First-principles data

Task: estimate the PET-OMAD-S (machine-learned potential) result for cristobalite-type GeO$_{2}$ [P4$_{1}$2$_{1}$2] (remark: without LO-TO splitting).
Answer: highest zone-center phonon 903 cm-1
In experiments on GeO2 (rutile, P42/mnm), the highest zone-centre phonon is 870 cm⁻¹ (single crystal, B2g, Raman).

Task: estimate the PBEsol result for AlAs$_{2}$B [P$\bar{4}$m2] (remark: without LO-TO splitting).
Answer: highest zone-center phonon 604 cm-1